Calculated properties

At the PBEsol level, a single Mo atom adsorbed on a pseudomorphic Pt bilayer on Ru(0001) (remark: the same calculation in r2SCAN+rVV10 missed its lab check on metal adatoms; the adatom is metastable, as it's lower once it enters or rearranges the surface; functionals disagree on its spin; the added element's arrangement is assumed) shows an adsorption energy from the free atom (negative if bound) of -4.937 eV.
At the r²SCAN+rVV10 level, the Mo monomer on W(110) with a quarter of the first-layer atoms replaced by Pb (remark: this method missed its lab check on metal adatoms; the adatom is metastable, as it's lower once it enters or rearranges the surface; the added element's arrangement is assumed) shows an adsorption energy from the free atom (negative if bound) of -4.309 eV.